Calculated properties

Compound, Symmetry, Case, Method, Result
Ti3MoSi2C6 (100) surface, "C2, No. 5", 4.8 Å thick layer, DFT (PBEsol), density of states within about 0.2 eV of the Fermi energy 0.317 states/eV per atom
YScB4, Pmmm, -, r2SCAN meta-GGA, volume 11.2 A^3/atom
Fe2S3, R-3c, "neutral H interstitial, 30-atom cell", DFT (PBE), density of states within about 0.4 eV of the Fermi energy 0.660 states/eV per atom; spin polarisation in the vicinity of the Fermi level -3.30 %; total magnetic moment per cell 0.784 μB; highest spin magnetic moment among all atomic sites 0.689 μB
Al3P2As, "P1, No. 1", "Ge on the As site (site 1 of 2), on 1 of 4 sublattice sites", DFT (PBE), substitutional energy 1.89 eV
LiPdAl2, Fm-3m, -, DFT (PBEsol), density of states within about 0.4 eV of the Fermi energy 0.214 states/eV per atom
PtIr, R-3m, "(11-20) surface, 5.5 Å film", DFT (PBEsol), density of states within about 0.2 eV of the Fermi energy 1.765 states/eV per atom
WGeSi, -, "(110) film, ≈14 Å thick, Ge → Ti substitution at the outermost Ge sites", r2SCAN meta-GGA, magnetic moment per atom 0.17 μ_B/atom
GeSiO4, "P2_1/c, No. 14", "Ag on the Si site, on 1 of 6 sublattice sites", DFT (PBEsol), calculated largest eigenvalue gap in the neighborhood of the Fermi level 2.002 eV; calculated energy separation between the highest filled and lowest empty states 0.334 eV